According to r2SCAN, AuCu$_{2}$Al [P2$_{1}$/m, no. 11] has a shortest interatomic distance involving Au of 2.589 Å.